{"formula": "InGaZnO4 with an amorphous structure", "case": "Ga atom (bonded to 4 O; 2.74 Å from the defect) at interstitial H (charge +1; as a hydroxyl; nearest metals Ga at 2.5 Å, Zn at 2.5 Å, Zn at 2.7 Å, Ga at 2.7 Å and Ga at 2.8 Å)", "xc": "DFT-r2SCAN", "remark": "not checked against measurements; a learned potential made the glass; includes a lasting rearrangement of the glass; without the cell's charged background, about 0.2 eV higher per unit of positive charge; with the core hole its sign may differ", "initial-state ΔBE(Ga 1s) vs. the Ga mean in the defect-free film [eV]": 0.21, "initial-state ΔBE(Ga 1s) vs. the same atom without the defect [eV]": 0.18}